Simulation summary

- Al2O3(0001) (α phase, clean surface), surface Al atom (bonded to 5 O; 1.4 Å below the adsorbate-free surface's top heavy atom) beside reacted Ta(NMe2)5 (split into C8H24N4Ta (on Al and O) and C2H6N (on Al)), coverage = 0.73/nm2: r²SCAN ΔSCF on r²SCAN+rVV10 geometries (remark: its lab check passed, but had no case like this; its calibration, in a metal, may not carry over; other products may be lower) Al 2p3/2 XPS binding energy referred to the vacuum level of the surface before adsorption and calibrated to a single measured peak 78.61 eV